According to r²SCAN+rVV10, a (3 1 -1)-oriented GeSiB5 surface in No. 5 (remark: may be polar) has a γ_surf of 2.5 J/m2.

According to HSE06, on the structure from r²SCAN+rVV10, of the electrons alone, at long wavelengths, α-selenious anhydride has a HSE06-calculated refractive-index anisotropy Δn of 0.213 and a refractive index n (HSE06) of 1.930. Measurements on it find a size of the birefringence of 0.03 (at 589 nm) and a refractive index of 1.76 (at 589 nm).